| formula | symmetry | method | volume per atom [Å³/atom] |
|---|---|---|---|
| Sc2Sr2Si2PN5 | P1 | MACE-MPA-0+D3(BJ) (machine-learned potential) | 14.9 |